DFT results

a-SiO2 (1 OH : 6 Si) with a single Y interstitial, net charge +1, mean of the cells by DD-PBE0 on r2SCAN geometries (remark: not checked against measurements; the glass is a bond-switching model; a lower path may be missing; a saddle is unconfirmed) → energy barrier to migrate 10 Å from the most stable site 4.31 eV
one Rh atom inserted into a silicon-rich a-SiN:H network containing 13% hydrogen, net charge 0, mean of the cells by DD-PBE0 on r2SCAN geometries (remark: not checked against measurements; the glass is a bond-switching model) → energy barrier to migrate 10 Å from the most stable site 2.61 eV
Rh interstitial in a-Al2SiO5, net charge 0, mean of the cells by PBEsol on r2SCAN geometries (remark: not checked against measurements; a learned potential made the glass) → energy barrier to migrate 10 Å from the most stable site 1.65 eV
Ir interstitial in a-ZrO2, net charge +1, mean of the cells by r2SCAN+rVV10 on r2SCAN geometries (remark: not checked against measurements; a learned potential made the glass; a saddle is unconfirmed) → energy barrier to migrate 10 Å from the most stable site 3.40 eV